Computed values

ScIn2S4 in Imma
functional: HSE06 hybrid DFT
ΔE$_{f}$: -1.10 eV/atom